When LaNi2Sb2 (space group C2/m, no. 12) is calculated with DFT (r2SCAN), the interband ε2 at 0.5 eV is 30, the interband ε2 at 0.75 eV is 26, the interband ε2 at 1 eV is 25, the interband ε2 at 1.25 eV is 23, the interband ε2 at 1.5 eV is 20 and the interband ε2 at 2 eV is 14.
We ran r2SCAN+rVV10 shifted to the HSE06 gap on Rb2Au2P2S6 (space group C2/m, no. 12) and found that its index of refraction at 6° to the a-axis for a wavelength of 589 nm is 2.32, its nb(589 nm) is 2.45 and its 589 nm index of refraction with vibration direction nearly normal to (001) is 2.46.
We ran r2SCAN+U on FeClO2 (space group P2/c, no. 13) and found that its me* is 2.40 mₑ.
We ran DFT (r2SCAN) on ε-Ag2V4O11 (space group C2/m) and found that its hole effective mass along b is 1.7 mₑ and its m*h,a is 1.8 mₑ.
We ran DFT (r2SCAN) on Ba2CaRhO6 (space group Fm-3m, no. 225) and found that its E_form is -2.26 eV/atom.
When TiPd6Zn5 (space group P2/m) is calculated with DFT (r2SCAN), the R at λ = 450 nm is 58 %, the R at λ = 550 nm is 59 %, the R at λ = 633 nm is 61 % and the R at λ = 650 nm is 61 %.
We ran hybrid DFT (HSE06) on Nb2P4O15 (space group P21) and found that its calculated bandgap is 5.34 eV.
We ran DFT (r2SCAN) on Mg2Rh3Sb (space group P-3m1) and found that its shear modulus is 75.1 GPa, its modulus of elasticity in tension is 194 GPa, its negative ratio of transverse to axial strain is 0.29, its calculated density is 8.70 g/cc, its B is 155 GPa and its AU is 0.33.
When ditantalum boride (space group I4/mcm, no. 140) is calculated with DFT (r2SCAN), the shear modulus is 193 GPa, the modulus of elasticity in tension is 465 GPa, the negative ratio of transverse to axial strain is 0.20, the calculated density is 15.2 g/cc, the B is 261 GPa and the AU is 0.06. Measurements on it find a density of 15.21 g/cm³ (tetragonal, theoretical density from lattice).
We ran r2SCAN+rVV10 on Ba4NS (space group C2/m, no. 12) and found that its ρ × λ (worst axis) is 119 ×10⁻¹⁶ Ω m² and its current spin polarization is 17 %.
When C20H5F5 (space group P-1, no. 2) is calculated with r2SCAN+rVV10, the distance to the convex hull is 555 meV per atom, the E_coh per atom is 5.68 eV/atom and the calculated density is 1.58 g/cc.
When Y4Rh2Pd (space group I-42d, no. 122) is calculated with DFT (r2SCAN), the Fermi-level density of states is 0.32 per eV per atom.